DFT results

the asymmetric 40.5° grain boundary (5 -14 3)/(-5 -13 6) (Σ23) in fcc Al was studied in r²SCAN, where its largest void radius, taken to atomic centers with no atomic radius subtracted equals 2.29 Å. Within RPBE//rev-vdW-DF2, CH3N(CH2)CH2CH2N(CH3)CH3 ligand loss, Co(CH3N(CH2)CH2CH2N(CH3)CH3)Cl2* → CoCl2* + CH3N(CH2)CH2CH2N(CH3)CH3*, on the Co/Si-terminated (100) face of CoSi (remark: this method puts whole depositions too far uphill) is found to have a surface reaction energy ΔE, each adsorbate in its own cell of -0.62 eV. Within r²SCAN, an O atom (bonded to 4 In; 3.60 Å from the defect) at an O vacancy (charge +2; the missing O was bonded to 3 In; nearest metals In at 2.3 Å, In at 2.5 Å, In at 2.6 Å, In at 2.6 Å and Ga at 3.5 Å) in a-In-Ga-O (cation ratio In:Ga = 3:1) (remark: not checked against measurements; a learned potential made the glass; without the cell's charged background, about 0.2 eV higher per unit of positive charge; with the core hole its sign may differ) is found to have an initial-state O 1s binding energy relative to the average for oxygen in the defect-free film of 0.45 eV and an initial-state O 1s core-level binding energy shift relative to the same atom in the defect-free structure of 0.27 eV. SF6 adsorbed on bare C54-TiSi2(001) (coverage 0.64 per nm², reacted: split into SF3 (on Si) and 3 × F (on Ti), 3 S-F bonds opened) was studied in rev-vdW-DF2 (remark: not checked against measurements; the thin slab distorts; the surface is metastable, as it has a lower form), where its energy change on reactive adsorption of the gas-phase molecule (negative if exothermic) equals -7.08 eV. Within scalar-relativistic r²SCAN, a neutral B atom interacting with a neutral Nb atom in vacuum (Φ = V/V_C, with V_C the bare-nucleus Coulomb repulsion, lowest electronic state found) (remark: not checked against measurements) is found to have a screening function at r = 0.125 Å of 0.404, a screening function at r = 0.15 Å of 0.350, a screening function at r = 0.2 Å of 0.273, a screening function at r = 0.25 Å of 0.221, a screening function at r = 0.3 Å of 0.180 and a screening function at r = 0.35 Å of 0.144. gaseous C6H5I (name: iodobenzene) was studied in ωB97M-V without VV10//ωB97X-D3(BJ) (remark: not checked against measurements), where its rotationally averaged electronic polarisability in the static limit equals 15.6 Å3. P on Si's site in β-Si3N4 (space group P63/m) (net spin 0 μB at charge -1 and 1 μB at charge -2) was studied in HISS (remark: it has rearranged away from the named sites; one charge is never the lowest (negative U)), where its configuration coordinate displacement ΔQ for the -1/-2 transition equals 3.00 amu^½ Å and its peak atomic displacement for the -1/-2 charge-state pair equals 0.44 Å. Within r²SCAN+rVV10, the reaction Si-C + HF → Si-F + H-C of one molecule with one Si-C bond in hydrogenated amorphous silicon carbon nitride (SiCN:H) with 39 at.% H (model composition Si36N22C28H54) (one scissile bond of 1.87 Å picked for a low-energy TS, attacked Si centre bearing 4 C, departing C bearing 1 H and 3 Si at 85°, 104° and 123° to the scissile bond) (remark: the glass is a bond-switching model) is found to have a calculated supercell bandgap at the Γ point prior to insertion of the molecule of 3.89 eV, a calculated Γ–Γ gap of the periodic cell at the reactant-complex geometry of 4.06 eV, a calculated HOMO–LUMO gap of the transition-state cell at Γ of 3.81 eV and a calculated HOMO–LUMO gap of the product cell at Γ of 4.08 eV.